DFT results

r2SCAN+rVV10 predicts that FrPbAs (space group No. 160) has a hole mass (in the ab plane) of 0.43 m_e and a hole mass (along c) of 0.31 m_e.
DFT-r2SCAN gives Na2CuSe2 (space group Cmc21) a field gradient Vzz (Cu) of 0.92 ×10²¹ V/m², a field gradient's asymmetry (Cu) of 0.94, a quadrupole coupling size (Cu) of 4.90 MHz and a highest NQR line (Cu) of 2.79 MHz.